Simulation summary

Compound & Space group & System & Theory & me* [m₀] \\
\hline
tetragonal O3SnSr & I4/mcm, #140 & uniaxial strain ε = -1.2% along [110] & r2SCAN & 0.30 \\